First-principles data

Compound; Symmetry; Case; Theory; Remark; Result
PtSi; Pnma, no. 62; random distribution of platinum vacancies, mean over directions with stationary atoms, defect-to-lattice-site ratio 3.0:100, or 6% of the platinum positions; LDA + Kubo-Greenwood on PBEsol geometries; "not checked against measurements; the perfect host distorts too; part may come from the host's own distortion"; "residual resistivity 86.6 μΩ cm; residual resistivity per defect concentration 29 μΩ cm per % of sites"
HfN; Fm-3m; randomly placed Mo atoms on Hf sites, 2.9 per 100 lattice sites, or 6% of the Hf sites, atoms at rest, averaged over directions; r2SCAN + Kubo-Greenwood on PBEsol geometries; not checked against measurements; "residual resistivity 27.4 μΩ cm; residual resistivity per defect concentration 9.5 μΩ cm per % of sites"
CoSi2; Fm-3m, no. 225; hydrogen atoms inserted at random interstitial positions, defect-to-lattice-site ratio 2.9:100, frozen ions, orientationally averaged; r2SCAN + Kubo-Greenwood on PBEsol geometries; "not checked against measurements; the extrapolation to zero broadening is over 20% unsure"; "residual resistivity 4.4 μΩ cm; residual resistivity per defect concentration 1.5 μΩ cm per % of sites"
Al3Sc; Pm-3m, no. 221; carbon atoms inserted at random interstitial positions, defect-to-lattice-site ratio 2.9:100, frozen ions, orientationally averaged; r2SCAN + Kubo-Greenwood on PBEsol geometries; not checked against measurements; "residual resistivity 30.8 μΩ cm; residual resistivity per defect concentration 11 μΩ cm per % of sites"
Ru2Si in amorphous form; -; simulated melt quench, clamped nuclei; LDA + Kubo-Greenwood on PBEsol geometries; "the same calculation in r2SCAN missed its lab check on glasses; a learned potential made the glass"; residual resistivity 168 μΩ cm
amorphous Rh80B20; -; melt-quenched, atoms at rest; PBEsol + Kubo-Greenwood; "the same calculation in r2SCAN missed its lab check on glasses; a learned potential made the glass"; residual resistivity 76.4 μΩ cm
TiN; Fm-3m, no. 225; random distribution of C on the N sublattice, mean over directions with stationary atoms, defect-to-lattice-site ratio 5.8:100, or 12% of the nitrogen positions; r2SCAN + Kubo-Greenwood on PBEsol geometries; not checked against measurements; "residual resistivity 3.7 μΩ cm; residual resistivity per defect concentration 0.64 μΩ cm per % of sites"
MoSi2; I4/mmm, no. 139; site-exchange disorder, LRO parameter 0.76, ordered = 1, random = 0, no phonons, orientation-averaged; PBEsol + Kubo-Greenwood; "not checked against measurements; the true value may be far higher, owing to localization; the host has few or slow carriers, so it may be off severalfold; run without spin, though such a defect may be magnetic"; residual resistivity 399 μΩ cm
TaN; P-6m2, no. 187; random distribution of nitrogen vacancies, mean over directions with stationary atoms, defect-to-lattice-site ratio 5.9:100, or 12% of the nitrogen positions; LDA + Kubo-Greenwood on PBEsol geometries; "not checked against measurements; over 15% unsure, as the sampled cells differ; unreliable and perhaps mostly an artifact, as the method gives even the perfect crystal a sizable resistivity; the host has few or slow carriers, so it may be off severalfold"; "residual resistivity 653 μΩ cm; residual resistivity per defect concentration 110 μΩ cm per % of sites"
Al4Ca; I4/mmm, no. 139; random distribution of aluminum vacancies, mean over directions with stationary atoms, defect-to-lattice-site ratio 6.0:100, or 8% of the aluminum positions; PBEsol + Kubo-Greenwood; "not checked against measurements; the lattice partly rebuilt itself on relaxing; a cell changed shape, which a film might not allow"; "residual resistivity 60.3 μΩ cm; residual resistivity per defect concentration 10 μΩ cm per % of sites"
Al3V in amorphous form; -; simulated melt quench, clamped nuclei; LDA + Kubo-Greenwood on PBEsol geometries; "the same calculation in r2SCAN missed its lab check on glasses; a learned potential made the glass"; residual resistivity 167 μΩ cm
Al3Nb; I4/mmm, no. 139; oxygen atoms inserted at random interstitial positions, tetragonal D022, 12.0 defects for every 100 host lattice sites, static atoms, orientationally averaged; PBEsol + Kubo-Greenwood; "not checked against measurements; over 15% unsure, as the sampled cells differ; the extrapolation to zero broadening is over 20% unsure; the true value may be far higher, owing to localization; the host has few or slow carriers, so it may be off severalfold; functionals differ widely on it"; "residual resistivity 532 μΩ cm; residual resistivity per defect concentration 44 μΩ cm per % of sites"
NiAl; Pm-3m, no. 221; hydrogen atoms inserted at random interstitial positions, defect-to-lattice-site ratio 2.8:100, frozen ions, orientationally averaged; r2SCAN + Kubo-Greenwood on PBEsol geometries; not checked against measurements; "residual resistivity 4.4 μΩ cm; residual resistivity per defect concentration 1.6 μΩ cm per % of sites"
Ru2Al3; I4/mmm, no. 139; random distribution of aluminum vacancies, mean over directions with stationary atoms, defect-to-lattice-site ratio 3.0:100, or 5% of the aluminum positions; PBEsol + Kubo-Greenwood; not checked against measurements; "residual resistivity 49.9 μΩ cm; residual resistivity per defect concentration 17 μΩ cm per % of sites"
RuAl; Pm-3m; randomly placed Al atoms on Ru sites, 2.8 per 100 lattice sites, or 6% of the Ru sites, atoms at rest, averaged over directions; LDA + Kubo-Greenwood on PBEsol geometries; not checked against measurements; "residual resistivity 25.3 μΩ cm; residual resistivity per defect concentration 8.9 μΩ cm per % of sites"
NiSi2; Fm-3m; randomly placed Si atoms on Ni sites, 12.1 per 100 lattice sites, or 36% of the Ni sites, atoms at rest, averaged over directions; PBEsol + Kubo-Greenwood; "not checked against measurements; the lattice partly rebuilt itself on relaxing; a cell changed shape, which a film might not allow"; "residual resistivity 109 μΩ cm; residual resistivity per defect concentration 9.0 μΩ cm per % of sites"
Cu; Fm-3m, no. 225; random distribution of P on the Cu sublattice, defect-to-lattice-site ratio 2.9:100, frozen ions, orientationally averaged; LDA + Kubo-Greenwood on PBEsol geometries; not checked against measurements; "residual resistivity 16.2 μΩ cm; residual resistivity per defect concentration 5.6 μΩ cm per % of sites"
Ni2Si; Pnma; randomly placed Ni atoms on Si sites, 3.1 per 100 lattice sites, or 9% of the Si sites, atoms at rest, averaged over directions; PBEsol + Kubo-Greenwood; not checked against measurements; "residual resistivity 61.5 μΩ cm; residual resistivity per defect concentration 20 μΩ cm per % of sites"
Ta2N; P-3m1, no. 164; random distribution of Al on the Ta sublattice, mean over directions with stationary atoms, defect-to-lattice-site ratio 6.1:100, or 9% of the tantalum positions; r2SCAN + Kubo-Greenwood on PBEsol geometries; not checked against measurements; "residual resistivity 50.0 μΩ cm; residual resistivity per defect concentration 8.2 μΩ cm per % of sites"
VSi2; P6222; antisite disorder, long-range order parameter 0.50, where 1 is ordered and 0 random, atoms at rest, averaged over directions; r2SCAN + Kubo-Greenwood on PBEsol geometries; "not checked against measurements; the host has few or slow carriers, so it may be off severalfold; the lattice partly rebuilt itself on relaxing; a cell changed shape, which a film might not allow"; residual resistivity 206 μΩ cm
TiSi2 in amorphous form; -; simulated melt quench, clamped nuclei; r2SCAN + Kubo-Greenwood on PBEsol geometries; "this method missed its lab check on glasses; such Si-rich glasses come out far too low; a learned potential made the glass"; residual resistivity 180 μΩ cm
RhSi; Pnma, no. 62; random distribution of silicon vacancies, mean over directions with stationary atoms, defect-to-lattice-site ratio 6.0:100, or 12% of the silicon positions; LDA + Kubo-Greenwood on PBEsol geometries; "not checked against measurements; may be somewhat high, as the method gives the perfect crystal a resistivity too; the host has few or slow carriers, so it may be off severalfold; a cell changed shape, which a film might not allow"; "residual resistivity 181 μΩ cm; residual resistivity per defect concentration 30 μΩ cm per % of sites"
Ti; P63/mmc, no. 194; nitrogen atoms inserted at random interstitial positions, defect-to-lattice-site ratio 3.1:100, frozen ions, orientationally averaged; PBEsol + Kubo-Greenwood; "not checked against measurements; the extrapolation to zero broadening is over 20% unsure; may be somewhat high, as the method gives the perfect crystal a resistivity too"; "residual resistivity 35.7 μΩ cm; residual resistivity per defect concentration 11 μΩ cm per % of sites"
Al3Zr; I4/mmm, no. 139; site-exchange disorder, Al3Zr-type structure, Bragg-Williams order parameter 0.00, 1 for perfect order and 0 for a random alloy, static atoms, direction-averaged; r2SCAN + Kubo-Greenwood on PBEsol geometries; "not checked against measurements; the lattice partly rebuilt itself on relaxing; a cell changed shape, which a film might not allow"; residual resistivity 134 μΩ cm